Simulation summary

| Crystal | Space group | Case | Functional | Result |
|---|---|---|---|---|
| Ni₅Ca₆O₁₅ | P2₁ | calculated at 600 K | r²SCAN+U | phonon frequency below which 50% of the heat is carried 60 1/cm; phonon frequency below which 90% of the heat is carried 166 1/cm |
| hafnium carbodiimide | Pbcn | valence-band holes | r²SCAN + SOC | thermopower at 900 K for a doping level of 1e+18 cm⁻³ 722 uV/K; thermopower at 900 K for a doping level of 1e+19 cm⁻³ 524 uV/K; thermopower at 900 K for a doping level of 1e+20 cm⁻³ 328 uV/K; thermopower at 900 K for a doping level of 1e+21 cm⁻³ 142 uV/K |